Calculated properties

At the HSE12s level, NpOS (P4/nmm) (remark: doubtful) shows a theoretical E<sub>gap</sub> of 0.0 eV.
At the HISS level, a (101)-oriented surface of In<sub>4</sub>Rh<sub>5</sub>Nb (P4/mmm) (11.9 Å thick film) shows a theoretical E<sub>gap</sub> of 0.0 eV.
At the HISS level, a film with its surfaces parallel to the (100) planes of MoZrHf (thickness ~8 Å, Ti replacing the outermost Zr atoms) shows a theoretical E<sub>gap</sub> of 0.0 eV.
At the optB88-vdW level, a film with its surfaces parallel to the (101) planes of Ag<sub>2</sub>AuMg<sub>3</sub> (roughly 9 Å in thickness, corresponding to a {310} face of the cubic parent) shows a theoretical E<sub>gap</sub> of 0.0 eV.